Calculated properties

Th2Ir (space group P6/mmm) by r²SCAN+rVV10 → energy of formation -0.48 eV/atom